Computed values

At the r2SCAN level, the C-F pair (interstitial C and F off-centre on a vacant Mo site) in Mo [Im-3m] (108-site supercell, 2.62 Å apart, sharing no host neighbours, C beside 5 Mo, F beside 4 Mo) shows an off-centre shift of fluorine relative to its lattice site of 1.10 Å.